Simulation summary

## crystalline GaAs (F-43m) containing 6.25 Si_As impurities per hundred As sites (1.4×10²¹ cm⁻³), non-SOC calculation, ordered array of neutral impurities, host at its undoped r2SCAN lattice constants
LAK on r2SCAN geometries results
remark: the same calculation in HSE06 missed its lab check
theoretical hole-induced band gap change in the pristine host (jellium model, equal carrier density): 0.001 eV
blue shift of the absorption edge of the undoped host at the same hole concentration in jellium: 0.626 eV
optical effective mass of the undoped host with the same number of holes in a jellium background: 0.456 m₀
unscreened plasma energy of the pristine host with as many holes and a uniform compensating background charge: 2.04 eV

## aqueous conversion of [Ta(O2)2(OH)2(H2O)]⁻ (distorted pentagonal bipyramidal, singlet, ligand bound by 4 O) to [Ta(O2)2(OH)2(H2O)2]⁻ (dodecahedral, singlet, ligand bound by 4 O), balanced by liquid water; ligand, in any protonation state: peroxide
r2SCAN-D4/SMD//B3LYP-D4 with no outer waters results
remark: not checked against measurements
standard ΔG at 25 °C: 22.1 kJ/mol

## gas-phase dissociation TaEt⁺ (rearranged) → Ta + C2H5⁺
ωB97M-V//ωB97X-D3(BJ) results
remark: not checked against measurements; an atom's spin-orbit lowering may be too small
0 K dissociation energy: 3.55 eV

## Pt(111) with a terrace Cl coverage of 3.7 nm⁻², etch step *PtCl2 + *Cl → PtCl3(g) (the Pt is an adatom, and takes Cl from the terrace), cell area 1.07 nm²
RPBE//r2SCAN+rVV10 results
remark: not checked against measurements; its electronic state is in doubt; the open-shell product is less sure
energy change of reaction through to fully separated products: 1.70 eV
desorption energy of the product molecule: 2.15 eV
E<sub>des</sub> (from the most stable adsorbed form found): 2.23 eV

## W(110) with a terrace Cl coverage of 0.9 nm⁻², etch step *WOCl + *Cl → WOCl2(g) (the W is an adatom, and takes Cl from the terrace), cell area 1.13 nm²
r2SCAN+rVV10 results
remark: not checked against measurements
ΔE<sub>rxn</sub> before desorption of the products: 1.09 eV
energy of reaction forming the adsorbed product, lowest-energy structure found: 0.92 eV

## amorphous In-Ga-Zn oxide (In:Ga:Zn = 4:2:3), O atom (bonded to 3 In; 2.76 Å from the defect) at interstitial H (charge -1; as H on metal; nearest metals In at 1.8 Å, In at 2.1 Å, Zn at 2.5 Å, Ga at 2.5 Å and Zn at 3.2 Å)
r2SCAN results
remark: not checked against measurements; a learned potential made the glass; usually not the lowest form at this charge; without the cell's charged background, about 0.2 eV higher per unit of positive charge; with the core hole its sign may differ
O 1s BE shift (initial state only) vs. mean O BE of the defect-free film: -0.47 eV
O 1s binding energy shift without final-state effects, relative to the same atom in the absence of the defect: -0.31 eV

## CoSi (P2<sub>1</sub>3), off-center H on the Si site
r2SCAN results
remark: not checked against measurements; it's magnetic in only some functionals
relative formation energy of H (most stable site = 0) under extreme Co-rich conditions, at which a native defect forms at no energy cost: 0.00 eV
relative formation energy of H (most stable site = 0) under extreme Si-rich conditions, at which a native defect forms at no energy cost: 1.62 eV
E<sub>f</sub> − E<sub>f</sub>,min for H sites at mid-range chemical potentials: 0.49 eV

## non-crystalline In-Ga oxide of metal composition In:Ga = 1:1, Ga atom (bonded to 4 O at 1.80 to 1.90 Å), quenched sample no. 4, free of defects
HSE06 on r2SCAN geometries results
remark: such values missed their lab check; a learned potential made the glass
⁷¹Ga quadrupole coupling C_Q (eQV_zz/h): 23.4 MHz

## vacant Si site near the SiO<sub>2</sub>/Si(001) interface (structural model 3), site with 4 bonded Si neighbours, 3.3 Å into Si from interface 2
HSE06 results
remark: one site in one model; one charge is only metastable; a nearby site is lower; a lower state of another sort isn't counted; includes a wider rearrangement of the stack; the defect moves or rebonds away from this site; this method missed its lab check
0/-1 trap level above the silicon valence band edge: 1.23 eV
(0/-1) charge transition level below the CBM of Si: -0.10 eV
0/-1 trap level above the valence band edge of amorphous SiO<sub>2</sub>: 5.38 eV
(0/-1) charge transition level below the CBM of amorphous SiO<sub>2</sub>: 2.09 eV

## Σ13 (320)[001] symmetric tilt grain boundary in CsCl-type IrAl
PBEsol + SOC + Landauer transport results
remark: the same calculation in r2SCAN missed its lab check on pure metals' clean boundaries; may not be converged
area-normalized resistance: 7.48 fΩ m²
electron reflection coefficient R (mean): 69.7 %
Landauer conductance per unit area: 0.09322 ×10¹⁵ S/m²

## Co adatom on a free-standing 1T-TiS<sub>2</sub> monolayer containing a single top-layer S vacancy
r2SCAN+rVV10 results
remark: not checked against measurements
activation energy for passing through the sheet from above, starting from the landing site: 1.19 eV
penetration barrier from below, relative to the landing site: 1.60 eV
penetration barrier through the sheet from the most stable site: 1.67 eV

## α-PbO2-type TiO2 with 1 Pb for Ti and 2 F for O in 8 formula units, lowest arrangement found, stress-free, space group P1
r2SCAN+rVV10 results
remark: not checked against measurements; the α-PbO2-type cell is partly reconstructed; functionals give different forms of the α-PbO2-type cell; the α-PbO2-type cell's phonons weren't tested
lattice constant along the shortest axis: 4.714 Å
second-largest lattice parameter: 4.987 Å
longest lattice parameter: 5.716 Å
volume per formula unit: 33.58 Å^3
largest atomic shift from an ideal position: 0.48 Å

## a-InGaZnO<sub>4</sub> (6.9 OH/nm²), F atom (bonded to W; accepting an H bond from O; one of 4 alike) of intact adsorbed WF6, adsorbed at a surface density of 0.86 × 10¹⁴ per cm²
PBEsol ΔSCF on r2SCAN+rVV10 geometries results
remark: not checked against measurements; one small patch, and a learned potential made the glass; the surface is metastable, as it has a lower form; a bond of the surface opens
E<sub>B</sub>(F 1s) − E<sub>B</sub>(F 1s, F bonded to W in WF<sub>6</sub> gas): -3.55 eV

## gaseous InMe2(OMe), name: methoxodimethylindium
PBE0-D3(BJ)//ωB97X-D3(BJ) results
remark: not checked against measurements
ionisation energy (vertical): 8.90 eV
adiabatic ionization potential: 8.07 eV
adiabatic electron affinity (AEA): 0.51 eV
anion VDE: 1.33 eV

## rhombohedral LaAlO3 (R-3c), Mg on Al's site, in its lowest form at each charge
DD-r2SCAN results
remark: rough, as the host's stress is far from linear; not checked against measurements
relaxation volume ΔV<sub>rel</sub> of the 0 charge state: 7.6 Å^3

## Mo<sub>5</sub>Si<sub>3</sub> (I4/mcm), molybdenum on the silicon site, Si (4a) site
RPBE + dilute-defect thermodynamics results
remark: not checked against measurements
effective energy of formation of the defect at low temperature, stoichiometric crystal: 1.90 eV